| formula | case | functional | remark | result |
|---|---|---|---|---|
| silicon (100) surface, 2×1 dimer reconstruction, with one hydrogen atom on each dimer atom | reaction PH2(tBu) → PH(tBu)* + H* (opening one of the surface's Si-Si bonds; PH2(tBu) = (tert-butyl)phosphine), 1.18 nm² cell | r²SCAN+rVV10 | - | product-state length of the newly formed P–Si bond 2.28 Å; product-state length of the newly formed H–Si bond 1.49 Å |
| H-terminated Si$_{0.5}$Ge$_{0.5}$(100)-(2×1) (one H per dimer atom) | reaction Si-H* + PH3 → Si-PH2* + H2, 1.22 nm² cell | r²SCAN+rVV10 | one random arrangement of the alloy | product-state length of the newly formed P–Si bond 2.27 Å |
| hydrogen-terminated Si(001)-2×1 surface with one carbon atom just beneath the reaction site | reaction PH3(g) + H* → PH2* + H2(g) (exchange with a surface group; the two bonds swap partners) at a surface Si atom, 2.36 nm² cell | r²SCAN+rVV10 | - | bond distance of the new P-Si bond in the product state 2.26 Å |